When Ba2LaTaO6 [R-3] is calculated with hybrid DFT (HSE06), the calculated electronic band gap is 5.19 eV.